Relaxed structures from a DFT study of Si on La's site in La2O3 (P-3m1)

They can include metastable forms, forms that only their symmetry keeps from distorting, and reference structures, such as a clean host or a free molecule. Many lattices were held, and may come from another functional. Learned potentials proposed many of the starting structures, and made any amorphous part.

A supercell with the defect (27 La, 42 O and 1 Si atoms, charge +1), relaxed in r2SCAN:
70
Lattice="9.8381 -3.408 0 1.9676 -10.224 -6.127 -1.9676 10.224 -6.127" pbc="T T T"
La 1.93 -1.148 -10.797
La 7.846 -4.565 -10.702
La 5.909 -1.18 -10.729
O 1.961 1.13 -10.168
O 3.899 -2.305 -10.087
O 5.959 1.158 -10.11
O 9.836 -5.749 -10.026
O 7.93 -2.276 -10.03
O 3.958 -4.54 -8.329
O 1.933 -1.135 -8.303
O 5.897 -1.131 -8.283
O 0.009 2.333 -8.273
O 3.937 2.272 -8.347
O 7.867 2.364 -8.307
O 9.848 -8.036 -8.249
O 7.796 -4.583 -8.196
La 9.803 -5.741 -7.669
La 3.923 -2.27 -7.687
La 7.872 -2.284 -7.672
La 1.963 1.147 -7.74
La 5.928 1.164 -7.702
La 0.002 4.636 -7.681
La 3.942 4.576 -7.704
La 7.822 -9.171 -7.602
La 5.803 -5.806 -7.607
La 2.047 -5.735 -7.62
O 7.731 -6.961 -6.253
O 10.015 -10.351 -6.24
O -0.026 7.018 -6.25
O 1.985 -3.38 -6.143
O 3.901 0.035 -6.143
O 0.009 0.066 -6.144
O 7.861 0.057 -6.076
O 1.999 3.424 -6.138
O 5.856 3.39 -6.127
O 3.974 6.762 -6.06
O 6.246 -10.413 -6.05
O 3.896 -6.435 -6.014
O 5.882 -3.312 -5.993
O 7.555 6.558 -6.031
La 1.962 -1.137 -4.821
La -0.025 2.323 -4.831
La 3.968 2.28 -4.816
La 5.909 -7.969 -4.687
La 1.984 -7.92 -4.656
La 9.858 -7.909 -4.61
La 3.951 -4.49 -4.603
La 7.857 -4.471 -4.648
La 5.9 -1.141 -4.602
La 7.837 2.232 -4.566
La 2.018 5.655 -4.618
O 1.958 1.161 -4.067
O 5.948 -5.68 -3.988
O 9.889 -5.617 -4.001
O 0.01 4.494 -3.952
O 1.927 -5.643 -3.929
O 7.979 -2.193 -3.934
O 3.83 -2.128 -3.884
O 5.817 1.182 -3.881
O 3.894 4.394 -3.871
Si 1.958 1.144 -2.391
O 7.869 -4.521 -2.257
O 5.976 -1.201 -2.188
O 3.952 -4.465 -2.144
O 1.935 -0.475 -2.074
O 0.563 1.962 -2.056
O 3.364 1.927 -2.033
La 9.85 -5.555 -1.511
La 7.992 -2.309 -1.487
La 3.929 -2.138 -1.487

A supercell with the defect (27 La, 42 O and 1 Si atoms, charge +1), relaxed in HSE06:
70
Lattice="9.8381 -3.408 0 1.9676 -10.224 -6.127 -1.9676 10.224 -6.127" pbc="T T T"
La 1.91 -1.159 -10.782
La 7.839 -4.565 -10.697
La 5.899 -1.194 -10.716
O 1.959 1.13 -10.18
O 3.888 -2.297 -10.08
O 5.968 1.152 -10.106
O 9.826 -5.763 -10.022
O 7.934 -2.277 -10.026
O 3.938 2.265 -8.356
O 3.969 -4.526 -8.326
O 1.917 -1.134 -8.311
O 5.895 -1.137 -8.279
O 0.009 2.344 -8.274
O 7.866 2.359 -8.305
O 9.846 -8.039 -8.244
O 7.793 -4.583 -8.192
La 1.961 1.145 -7.751
La 9.795 -5.746 -7.678
La 3.91 -2.259 -7.693
La 7.877 -2.287 -7.68
La 5.926 1.161 -7.707
La 0.009 4.646 -7.69
La 3.937 4.569 -7.711
La 7.818 -9.182 -7.606
La 5.799 -5.819 -7.613
La 2.056 -5.729 -7.622
O 7.693 -6.996 -6.273
O -0.025 7.075 -6.287
O 10.068 -10.377 -6.25
O 3.874 0.039 -6.159
O -0.001 0.081 -6.15
O 6.289 -10.427 -6.072
O 1.98 -3.357 -6.142
O 7.866 0.061 -6.062
O 2.004 3.434 -6.142
O 5.828 3.366 -6.127
O 3.889 -6.398 -6.032
O 5.894 -3.297 -5.951
O 7.536 6.521 -6.043
O 3.962 6.739 -6.013
La 1.958 -1.136 -4.816
La -0.029 2.333 -4.834
La 3.967 2.277 -4.815
La 5.922 -7.97 -4.669
La 1.977 -7.902 -4.634
La 9.861 -7.902 -4.588
La 3.961 -4.483 -4.6
La 7.849 -4.452 -4.629
La 5.905 -1.153 -4.586
La 2.037 5.653 -4.599
La 7.823 2.213 -4.542
O 1.951 1.166 -4.089
O 5.947 -5.686 -3.987
O 9.877 -5.62 -4.006
O 0.012 4.505 -3.952
O 1.929 -5.63 -3.923
O 7.989 -2.189 -3.927
O 3.826 -2.122 -3.884
O 5.812 1.173 -3.875
O 3.895 4.385 -3.861
Si 1.951 1.146 -2.417
O 7.855 -4.518 -2.257
O 5.986 -1.217 -2.189
O 3.956 -4.464 -2.149
O 1.927 -0.471 -2.107
O 3.353 1.924 -2.055
O 0.56 1.964 -2.079
La 9.844 -5.553 -1.516
La 8.007 -2.307 -1.493
La 3.925 -2.132 -1.495

A supercell with the defect (27 La, 42 O and 1 Si atoms, charge +1), relaxed in PBEsol:
70
Lattice="9.8381 -3.408 0 1.9676 -10.224 -6.127 -1.9676 10.224 -6.127" pbc="T T T"
La 1.905 -1.163 -10.779
La 7.836 -4.565 -10.699
La 5.899 -1.2 -10.718
O 1.959 1.13 -10.174
O 3.884 -2.295 -10.076
O 5.964 1.148 -10.1
O 9.823 -5.764 -10.02
O 7.937 -2.276 -10.023
O 3.939 2.267 -8.359
O 9.843 -8.04 -8.252
O 3.971 -4.527 -8.329
O 1.912 -1.138 -8.315
O 5.896 -1.142 -8.279
O 0.01 2.349 -8.276
O 7.864 2.357 -8.31
O 7.791 -4.583 -8.195
La 9.791 -5.75 -7.677
La 3.906 -2.259 -7.694
La 7.881 -2.288 -7.678
La 1.962 1.143 -7.749
La 5.925 1.158 -7.705
La 3.938 4.569 -7.709
La 0.01 4.652 -7.686
La 7.818 -9.183 -7.606
La 5.801 -5.823 -7.612
La 2.054 -5.727 -7.622
O 7.693 -7.002 -6.275
O -0.029 7.083 -6.297
O 10.072 -10.375 -6.248
O 3.865 0.041 -6.171
O 0 0.086 -6.151
O 6.293 -10.431 -6.077
O 1.978 -3.36 -6.146
O 7.868 0.062 -6.057
O 2.011 3.438 -6.139
O 5.824 3.367 -6.13
O 3.88 -6.393 -6.033
O 7.535 6.515 -6.048
O 3.964 6.735 -5.992
O 5.9 -3.3 -5.937
La 1.955 -1.136 -4.822
La -0.027 2.336 -4.839
La 3.968 2.278 -4.821
La 5.926 -7.97 -4.665
La 1.977 -7.895 -4.629
La 9.86 -7.902 -4.588
La 3.963 -4.48 -4.601
La 7.847 -4.449 -4.631
La 5.91 -1.157 -4.587
La 2.042 5.652 -4.601
La 7.822 2.209 -4.545
O 1.953 1.166 -4.103
O 5.946 -5.688 -3.984
O 9.874 -5.621 -4.006
O 0.013 4.509 -3.953
O 1.932 -5.625 -3.916
O 7.99 -2.189 -3.925
O 3.829 -2.122 -3.889
O 5.814 1.167 -3.879
O 3.897 4.385 -3.86
Si 1.953 1.146 -2.418
O 7.854 -4.513 -2.259
O 5.986 -1.219 -2.19
O 3.959 -4.459 -2.149
O 1.928 -0.488 -2.112
O 3.37 1.931 -2.056
O 0.549 1.972 -2.083
La 9.843 -5.555 -1.516
La 8.012 -2.303 -1.493
La 3.917 -2.128 -1.498

A supercell with the defect (27 La, 42 O and 1 Si atoms, charge +1), relaxed in RPBE:
70
Lattice="9.8381 -3.408 0 1.9676 -10.224 -6.127 -1.9676 10.224 -6.127" pbc="T T T"
La 1.927 -1.149 -10.806
La 7.844 -4.564 -10.705
La 5.906 -1.183 -10.731
O 1.96 1.13 -10.188
O 3.894 -2.307 -10.09
O 5.961 1.156 -10.117
O 9.833 -5.754 -10.032
O 7.931 -2.273 -10.036
O 3.936 2.269 -8.356
O 3.964 -4.536 -8.323
O 1.929 -1.132 -8.311
O 5.896 -1.131 -8.282
O 0.011 2.337 -8.278
O 7.865 2.363 -8.307
O 9.852 -8.036 -8.248
O 7.797 -4.578 -8.194
La 9.803 -5.742 -7.673
La 3.918 -2.267 -7.689
La 7.875 -2.28 -7.677
La 1.963 1.147 -7.748
La 5.926 1.164 -7.706
La 0.002 4.64 -7.685
La 3.942 4.572 -7.708
La 7.829 -9.174 -7.599
La 5.808 -5.806 -7.605
La 2.049 -5.732 -7.618
O 7.736 -6.963 -6.259
O -0.028 7.016 -6.256
O 10.017 -10.351 -6.246
O 6.247 -10.417 -6.053
O 1.984 -3.369 -6.147
O 3.896 0.037 -6.146
O 0.013 0.072 -6.145
O 7.864 0.059 -6.077
O 2.002 3.425 -6.138
O 5.85 3.384 -6.132
O 3.896 -6.435 -6.011
O 5.887 -3.305 -5.984
O 7.557 6.552 -6.033
O 3.969 6.751 -6.05
La 1.962 -1.136 -4.82
La -0.023 2.325 -4.836
La 3.971 2.279 -4.819
La 5.909 -7.971 -4.697
La 1.985 -7.914 -4.663
La 9.856 -7.904 -4.612
La 3.955 -4.488 -4.606
La 7.859 -4.465 -4.648
La 5.902 -1.144 -4.602
La 7.838 2.226 -4.568
La 2.024 5.652 -4.619
O 1.959 1.165 -4.058
O 5.952 -5.683 -3.996
O 9.889 -5.615 -4.001
O 0.013 4.494 -3.951
O 1.925 -5.638 -3.935
O 7.985 -2.189 -3.932
O 3.829 -2.127 -3.883
O 5.817 1.179 -3.879
O 3.898 4.389 -3.866
Si 1.959 1.144 -2.367
O 7.865 -4.521 -2.255
O 5.978 -1.207 -2.184
O 3.954 -4.467 -2.147
O 1.937 -0.488 -2.05
O 3.375 1.932 -1.999
O 0.554 1.967 -2.025
La 9.847 -5.559 -1.508
La 7.995 -2.307 -1.485
La 3.929 -2.14 -1.485
